Calculated properties

| Compound | Case | Theory | Remark | Solute binding energy at the most stable site relative to a substitutional site in bulk RuAl, negative if bound [eV] |
|---|---|---|---|---|
| Al-substituting S at the [001] symmetric tilt Σ5 (210) grain boundary in CsCl-type RuAl | 1 solute atom per 1.19 nm² | DFT-r2SCAN | not checked against measurements | -1.03 |